Q: What does optB88-vdW//rev-vdW-DF2 give for the dissociation of adsorbed Al(CH₃)₂Cl₂ into adsorbed Al(CH₃)₂Cl and Cl on the Al/Ni-terminated NiAl(110) surface (remark: this method puts whole depositions too far uphill)?
A: The reaction energy (each species adsorbed separately) is 0.05 eV.

Q: What does r2SCAN+rVV10//rev-vdW-DF2 give for dissociation of adsorbed CoCl₂ into CoCl* and Cl* on Si-terminated CoSi₂(111) (remark: this method puts whole depositions too far uphill)?
A: The reaction energy (each species adsorbed separately) is -0.07 eV.

Task: estimate the r2SCAN+rVV10//rev-vdW-DF2 result for the reaction HN(CH3)2* → N(CH3)2* + H* on Al/Rh-terminated RhAl(110) (remark: not checked against measurements).
Answer: reaction energy (each species adsorbed separately) -0.02 eV

Task: estimate the PBE0-D3(BJ) on r2SCAN+rVV10 geometries result for the reaction Hf-O + HF → Hf-F + H-O of one molecule with one Hf-O bond in Hf₂Si₂O₅N₂ (amorphous) (site selected for a low-lying product state, Hf–O distance 1.96 Å, first shell of 6 O for the attacked Hf and 2 Hf for the leaving O, Hf–O–Hf = 147°) (remark: the same calculation in r2SCAN+rVV10 missed its lab check on reaction energies; a learned potential made the glass; other bonds change too; the search is unsure in glasses with a metal; the molecule splits at another bond first; the attacked bond doesn't fully break).
Answer: reaction energy (from the free gas and the empty glass, negative if favourable) -2.46 eV

Task: estimate the optB88-vdW//rev-vdW-DF2 result for the reaction Ru(cyclo[C(CH2CH2)CHCHCHCH])(EtCp)* → Ru(EtCp)* + cyclo[C(CH2CH2)CHCHCHCH]* on Ru(10-11) (remark: this method puts whole depositions too far uphill).
Answer: reaction energy (each species adsorbed separately) -0.82 eV

Q: What does RPBE//rev-vdW-DF2 give for the dissociation of SiCl₂OC(CH₃)(CHC(CH₃)(O))* into acac* and SiCl₂* on Ru/Si-terminated RuSi(110) (CsCl structure) (acac: acetylacetonate) (remark: not checked against measurements)?
A: The reaction energy (each species adsorbed separately) is 0.41 eV.

Q: What does RPBE//rev-vdW-DF2 give for the reaction cyclo[CCHCHCHCH]* → cyclo[CCCHCHCH]* + H* on Al-terminated θ-CuAl2(001) (remark: not checked against measurements; the surface itself rearranges)?
A: The reaction energy (each species adsorbed separately) is 0.36 eV.

Task: estimate the RPBE//rev-vdW-DF2 result for the elementary step cyclo[CCH(O)CH₂CH₂CHCHCH₂CH₂]* + O* -> cyclo[CCH(O)CH₂CH₂CCHCH₂CH₂]* + OH* on the Ir(111) surface (remark: not checked against measurements).
Answer: reaction energy (each species adsorbed separately) -0.31 eV

Task: estimate the HSE06-D3(BJ)//r2SCAN+rVV10 result for the reaction O-H* + Ru(tmm)(CO)3 → O-Ru(CO)3(tmm·H)* (Ru(tmm)(CO)3 = tricarbonyl(trimethylenemethane)ruthenium) on a-Si₂N₂O with NH₂, OH and NH surface densities of 1.7, 3.4 and 3.4 nm⁻² (simulation cell cross-section 1.18 nm²) (remark: not checked against measurements; its edge-sharing tetrahedra may be unusually reactive; one patch of a glass that a learned potential made; the slab has a lower form).
Answer: reaction energy (from the separated reactants to the adsorbed products) -0.52 eV

Task: estimate the RPBE//rev-vdW-DF2 result for the reaction SiFCH3* → SiCH3* + F* on Si-terminated MnP-type RhSi(011) (axes b < a < c) (remark: not checked against measurements).
Answer: reaction energy (each species adsorbed separately) -0.21 eV

Task: estimate the optB88-vdW//rev-vdW-DF2 result for the dissociation of adsorbed Ti(NH)F₃ into adsorbed Ti(NH)F₂ and F on the N/Ti-terminated TiN(100) surface (remark: this method puts whole depositions too far uphill).
Answer: reaction energy (each species adsorbed separately) 0.84 eV

Task: estimate the optB88-vdW//rev-vdW-DF2 result for the dissociation of adsorbed SiF(CH₃)₃ into adsorbed Si(CH₃)₃ and F on Mo(110) (remark: not checked against measurements).
Answer: reaction energy (each species adsorbed separately) -0.40 eV

Task: estimate the RPBE//rev-vdW-DF2 result for the reaction Rh(C2H4)2(acac)* + H* → Rh(C2H4)2* + Hacac* on Rh(111) (Hacac: acetylacetone (enol), acac: acetylacetonate) (remark: this method puts whole depositions too far uphill).
Answer: reaction energy (each species adsorbed separately) -0.11 eV

Task: estimate the rev-vdW-DF2 result for the reaction W(C2H5)F2* → W(C2H5)F* + F* on W(110) (remark: this method puts whole depositions too far uphill).
Answer: reaction energy (each species adsorbed separately) -0.07 eV

Q: What does optB88-vdW//r2SCAN+rVV10 give for the reaction Mo(NtBu)2(NMe2)2 → Mo(NtBu)2(NMe2)* + NMe2* (Mo(NtBu)2(NMe2)2 = bis(tert-butylimido)bis(dimethylamido)molybdenum) on clean Cu(111) (simulation cell cross-section 1.48 nm²) (remark: not checked against measurements)?
A: The reaction energy (from the separated reactants to the adsorbed products, with the surface annealed) is -1.75 eV.

Q: What does rev-vdW-DF2 give for the reaction Ti(CH3)2(Cp)* → Ti(CH3)(Cp)* + CH3* on Si-terminated C49-TiSi2(021) (axes a < c < b) (remark: this method puts whole depositions too far uphill)?
A: The reaction energy (each species adsorbed separately) is -1.31 eV.

Q: What does rev-vdW-DF2 give for the reaction SiFI3* → SiFI2* + I* on Si-terminated tetragonal MoSi2(112) (remark: not checked against measurements; an adsorbate has partly split)?
A: The reaction energy (each species adsorbed separately) is -0.50 eV.

Task: estimate the r2SCAN on r2SCAN+rVV10 geometries result for the reaction Si-N + NH3 → Si-NH2 + H-N of one molecule with one Si-N bond in hydrogenated amorphous silicon carbonitride (SiCN:H) with 39% H (modelled as Si36N22C28H54) (at one 1.77 Å bond picked for a low transition state, with the attacked Si bonded to 2 N and 2 C, and the leaving N to 1 H and 2 Si at angles of 116° and 118° to the bond) (remark: the same calculation in r2SCAN+rVV10 missed its lab check on reaction energies; the glass is a bond-switching model).
Answer: reaction energy (from the free gas and the empty glass, negative if favourable) -0.06 eV

Task: estimate the optB88-vdW//rev-vdW-DF2 result for SiH₂N(C(CH₃)(NCH₃))(CH₃)* + H* formation from SiH₃N(C(CH₃)(NCH₃))(CH₃)* on (100)-oriented, Co/Si-terminated CoSi (remark: not checked against measurements).
Answer: reaction energy (each species adsorbed separately) -0.21 eV

Q: What does r2SCAN+rVV10 give for the reaction O-H* + Hf(MeCp)2Me(OMe) → O-Hf(MeCp)2(OMe)* + CH4 (Hf(MeCp)2Me(OMe) = methoxo(methyl)bis(methylcyclopentadienyl)hafnium) at a full inhibitor layer of (dimethylamino)trimethylsilane (bound by SiMe3(NMe2) + H* → SiC3H9* + C2H7N; 2.5 per nm²), less one molecule per cell, on amorphous HfO₂ with 6.7×10¹⁴ OH/cm² (simulation cell cross-section 1.19 nm²) (remark: not checked against measurements; a spectator ligand has slipped on or left its metal; one patch of a glass that a learned potential made; the separated products may be too high)?
A: The reaction energy (from the separated reactants to the separated products) is -1.10 eV.

Q: What does RPBE//r2SCAN+rVV10 give for the etch step (*Si)2(*SiF)GeF + F2(g) → (*Si)(*SiF)GeF2 + *SiF (F2 breaking the Ge-Si back bond; Ge in place of the reacting Si atom) on silicon (100)-(2×1) with a single fluorine on each dimer atom (1.18 nm^2 surface supercell) (remark: not checked against measurements)?
A: The reaction energy (from the separated reactants to the product) is -5.38 eV.

Q: What does optB88-vdW//r2SCAN+rVV10 give for the reaction MoCl5 → MoCl4* + Cl* at a full inhibitor layer of HCOOH (bound by HCOOH + OH* → CHO2* + H2O; 4.5 per nm²), less one molecule per cell, on amorphous Al₂O₃ with 7.2×10¹⁴ OH/cm² (simulation cell cross-section 1.11 nm²) (remark: not checked against measurements; one patch of a glass that a learned potential made; the slab has a lower form)?
A: The reaction energy (from the separated reactants to the adsorbed products) is 0.24 eV.

Q: What does HSE06-D3(BJ)//r2SCAN+rVV10 give for the reaction O-[C4H12NSi]* + HfCp2Me2 → O-Hf(C5H5)2Me* + [C4H12NSi]Me (HfCp2Me2 = bis(cyclopentadienyl)dimethylhafnium) at a full inhibitor layer of bis(dimethylamino)dimethylsilane (bound by SiMe2(NMe2)2 + H* → SiC4H12N* + C2H7N; 2.1 per nm²), less one molecule per cell, on amorphous SiO2 with 4.1 OH per nm² (1.45 nm² cell) (remark: not checked against measurements; one patch of a glass that a learned potential made; the reference layer relaxed to a lower form; the slab has a lower form)?
A: The reaction energy (from the separated reactants to the adsorbed products) is -0.41 eV and the reaction energy (from the separated reactants to the separated products) is -0.37 eV.

Task: estimate the r2SCAN+rVV10 result for the etch step (*N)2SiF2 + H2O(g) → (*N)SiF2(OH) + *NH (H2O breaking the Si-N back bond; once the site has reacted with 1 HF; the site also has a dative bond to *NH2) on β-Si₃N₄(0001) with 6.0 × 10^14 cm⁻² NH₂ and 6.0 × 10^14 cm⁻² NH (1.50 nm^2 surface supercell) (remark: not checked against measurements; other bonds change too).
Answer: reaction energy (from the separated reactants to the product, at the best site found) -1.30 eV